Calculated properties

Task: estimate the r2SCAN+rVV10 shifted to the HSE06 gap result for orthorhombic KGaCl<sub>4</sub> (potassium tetrachlorogallate) [Pnna, orthorhombic].
Answer: E<sub>onset</sub> (direct absorption, α = 1/μm) 6.13 eV, calculated onset–gap separation (E<sub>onset</sub> − E<sub>gap</sub>) 0.17 eV, E<sub>onset</sub> (direct absorption, α = 10/μm) 6.61 eV, direct-transition absorption coefficient α(589 nm) 0.00 per μm and photovoltaic efficiency limit of a 0.5 μm film from direct optical transitions 0.0 %

Task: estimate the r2SCAN+rVV10 shifted to the HSE06 gap result for orthorhombic K<sub>4</sub>TlCl<sub>5</sub> [Immm, orthorhombic].
Answer: E<sub>onset</sub> (direct absorption, α = 1/μm) 4.87 eV, calculated onset–gap separation (E<sub>onset</sub> − E<sub>gap</sub>) 0.06 eV, E<sub>onset</sub> (direct absorption, α = 10/μm) 4.92 eV, direct-transition absorption coefficient α(589 nm) 0.00 per μm and photovoltaic efficiency limit of a 0.5 μm film from direct optical transitions 0.0 %